Calculations on orthorhombic Pt1 W5 (space group Cmmm) with MACE-MPA-0 (machine-learned potential) yield a formation energy per atom of 0.10 eV/atom.

Calculations on rhombohedral Ir1 Ni1 Sr2 (space group R3m) with r2SCAN+rVV10 yield a theoretical energy band gap of 0.00 eV.

With LDA, we obtain for orthorhombic Ge1 Si2 (space group Imm2) an average volume per atom of 20.2 Å^3/atom.

Calculations on Al4PSb3 (space group Amm2) with HSE yield a theoretical minimum direct band gap of 0.999 eV.

Calculations on monoclinic O2 Sn1 (space group Cc) with HSE yield a theoretical minimum direct band gap of 3.983 eV. Experiment gives O2 Sn1 (rutile, P42/mnm) a band gap of 3.7 eV (0 K).

Calculations on rhombohedral As2 B2 Ba1 O7 (space group R32) (at the lattice parameters of BaSb2B2O7) with mTASK yield a theoretical minimum direct band gap of 5.847 eV.

Calculations on tetragonal Ga4 Lu1 Ti2 (space group I4/mmm) (+3.6% axial strain in the [001] direction) with HSE12+SOC yield a density of states N(E) averaged over approximately EF ± 0.2 eV of 0.439 states/eV per atom, a total energy per atom referenced to zero strain of 9.487 meV atom⁻¹ and a uniaxial tensile stress (negative in compression) of 4.946 GPa.

Calculations on AlSeCl7 (space group P1) with TASK yield a theoretical minimum direct band gap of 3.555 eV.